Simulation summary

Compound, Space group, Case, Functional, Theoretical largest energy gap near the Fermi level [eV], Theoretical energy gap between occupied and unoccupied states [eV], experiment
GeSe2, "I-42d, no. 122", "V(Ge) (q = 0), 30-atom cell", evGW0@PBEsol, 2.755, 2.755, undoped GeSe2 (amorphous): optical gap 2.2 eV (optical absorption)